- Ti3Rh2In3 [P-62m], r2SCAN structure: PBEsol + Boltzmann transport with a constant mean free path (remark: the same calculation in r2SCAN missed its lab check; so anisotropic that a polycrystal's value can lie far from the mean) apparent carrier concentration from the magnitude of the mean Hall coefficient at 295 K 0.754 ×10²² cm⁻³, Hall mobility per nm of mean free path at 295 K 3.24 cm² V⁻¹ s⁻¹